LiMo3N4 [R3m, no. 160] by r²SCAN => compression modulus 238 GPa
Zr7N6Cl2 [P-3m1, no. 164] by r²SCAN => total magnetic moment per atom 0.00 μ_B/atom
Fe2Ga3N5 [I-4m2, no. 119] by GGA-PBEsol => ΔEf -0.33 eV/atom
copper(II) chloride [Pnnm, no. 58] by r²SCAN+rVV10 => total magnetic moment per atom 0.00 μ_B/atom